* HgZn$_4$Se$_2$Te$_3$(11-20) surface (space group R3m), slab thickness = 6.3 Å: HSE06 E$_{vac}$ − E$_{CBM}$ 3.52 eV
* Ba$_2$RuO$_2$Se$_2$(010) surface (space group C2/m), slab thickness = 8.0 Å: r²SCAN E$_{vac}$ − E$_{CBM}$ 3.03 eV
* SrMgSn(001) surface (space group Pnma), slab thickness = 8.7 Å: HSE06 E$_{vac}$ − E$_{CBM}$ 2.10 eV
* In2Ga2S5Se (space group C2), (100) surface, 13.9 Å film: HSE06 (remark: doubtful: the cells may differ in a second way, such as a distortion that only some of them made, so their differences needn't come from the stated change) E$_{vac}$ − E$_{CBM}$ 4.93 eV
* Ra2TeF2 (space group I4/mmm), (100) surface, 4.4 Å film: r²SCAN E$_{vac}$ − E$_{CBM}$ 1.29 eV
* Cd$_3$ZnS$_3$Te(11-20) surface (space group P3m1), slab thickness = 10.3 Å: OFR2 E$_{vac}$ − E$_{CBM}$ 3.97 eV
* GaAlNAs(110) surface (space group P222$_1$), slab thickness = 3.6 Å: HSEsol (remark: doubtful: this k-mesh is coarse for a metal) E$_{vac}$ − E$_{CBM}$ 3.06 eV
* PbCO$_2$Cl(110) surface (space group C2/m), slab thickness = 16.6 Å: GGA-PBEsol E$_{vac}$ − E$_{CBM}$ 3.54 eV